First-principles data

Compound	Space group	Case	Theory	Remark	Result
ScAuAl	P-62c	neutral Al-on-Sc antisite, 36-atom cell	GGA-PBEsol	-	density of states within about 0.4 eV of the Fermi level 0.452 states/eV per atom
Zn7Ta6	R-3m	Al_Zn center (6-fold site), 14.3% Al substitution	LDA	-	density of states within about 0.4 eV of the Fermi level 0.477 states/eV per atom
Ga4PtRh3Sr2	P-4m2	-	GGA-PBEsol	-	density of states within about 0.4 eV of the Fermi level 0.402 states/eV per atom
C54 TiSi2	Fddd	In_Si center, 1 out of 24	r2SCAN+D3(BJ)	-	density of states within about 0.4 eV of the Fermi level 0.373 states/eV per atom
tetragonal CuSrO2	-	Ca_Sr center, 1 out of 8	GGA-PBEsol	-	density of states within about 0.4 eV of the Fermi level 0.204 states/eV per atom
6R-TaS2	-	Ce_Ta center (site 2 of 2), 1 out of 8	r²SCAN	-	density of states within about 0.4 eV of the Fermi level 0.534 states/eV per atom
Y4Zn4AlPb	P4/m	-	GGA-PBEsol	doubtful	density of states within about 0.4 eV of the Fermi level 0.681 states/eV per atom
Sn3TaS2Se6	P3m1	-	HSE06+D3(BJ)	-	density of states within about 0.4 eV of the Fermi level 0.165 states/eV per atom
LaY2AlC	P2/m	Ba substituting for La, 1 in 6	mBEEF	-	density of states within about 0.4 eV of the Fermi level 0.527 states/eV per atom
InCu3Au	C2/c	-	HSE	-	density of states within about 0.4 eV of the Fermi level 0.220 states/eV per atom
AuPt3Sb8	R-3	Sn_Sb center (next to 1 Au, 2 Pt and 1 Sb), 1 out of 16	WC	-	density of states within about 0.4 eV of the Fermi level 0.279 states/eV per atom
Au6CaGe2	P4/mmm	neutral V_Au center (14-fold site), 36 atoms per supercell	r2SCAN+rVV10	-	density of states within about 0.4 eV of the Fermi level 0.305 states/eV per atom
Sn6Ti3S6P2Se10	Cm	dopants far apart	rVV10	-	density of states within about 0.4 eV of the Fermi level 0.337 states/eV per atom; interaction energy of the pair (negative for attraction) -0.376 eV
Mg5Rh4Bi	P4/mmm	Ni substituting for Rh (14-fold site), 1 in 16	r²SCAN	-	density of states within about 0.4 eV of the Fermi level 0.455 states/eV per atom
Ca2Pt4Ga3Al	P-4m2	-	HSE	-	density of states within about 0.4 eV of the Fermi level 0.343 states/eV per atom
Al4Co	I4/mmm	-	r²SCAN	-	density of states within about 0.4 eV of the Fermi level 0.407 states/eV per atom